DFT results

adsorbate-free Mo (110) facet, surface Mo atom (bonded to 10 Mo, and to 2 C and Co of the adsorbate; 0.1 Å below the adsorbate-free surface's top heavy atom) beside intact adsorbed CoCp(CO)2, at a coverage of 0.89/nm² by PBEsol ΔSCF on r2SCAN+rVV10 geometries (remark: its lab check passed, but had no case like this) => binding energy of the Mo 3d5/2 photoemission line (zero at the Fermi level, calibrated using one measured line) 227.48 eV, Mo 3d5/2 chemical shift referenced to the substrate's own Mo 3d5/2 line -0.42 eV